Simulation summary

With r²SCAN, we obtain for W3Ta on amorphous HfSiO4 (remark: a learned potential made the glass; this method failed a lab check: effective work function on HfO₂) an effective work function of the metal on the dielectric of 4.176 eV.
Calculations on monolayer GeSe stacked on monolayer HgI₂ with r2SCAN+rVV10 with HSE06 band edges (remark: this method failed a lab check: barrier for holes) yield a valence band offset ΔE_v (positive if lower in GeSe) of -1.434 eV.
Calculations on the Hf₃Ge₂/CdS(0001) interface with r²SCAN yield an areal energy density of the interface of -0.26 J/m².
With r2SCAN+rVV10 with dielectric-dependent hybrid r2SCAN band edges, we obtain for F-43m ZnTe(100) on F-43m GaSb(100), fit 2 (remark: this method missed its lab check) a conduction band offset ΔE_c (positive if lower in GaSb) of 1.11 eV. When the interface of GaSb with ZnTe is measured, the conduction band offset is 1.25 eV (in size, crystalline ZnTe on GaSb(110), photoemission).